{"formula": "monoclinic SnGaInCdN4", "sg": "Pc, #7", "case": "(010) facet", "xc": "r2SCAN+rVV10", "surface energy [J/m^2]": 1.69}
{"formula": "rhombohedral Sn3Co4Ge3Te6", "sg": "R-3, #148", "case": "(21-31) facet, spin polarisation off", "xc": "DFT (r2SCAN)", "surface energy [J/m^2]": 0.88}
{"formula": "rhombohedral SnZnRu4Ta2", "sg": "R-3m, #166", "case": "(11-26) facet", "xc": "DFT (r2SCAN)", "surface energy [J/m^2]": 2.82}
{"formula": "KMoOCl5", "sg": "C2/m", "case": "(20-3) surface", "xc": "r2SCAN+rVV10", "surface energy [J/m^2]": 0.11}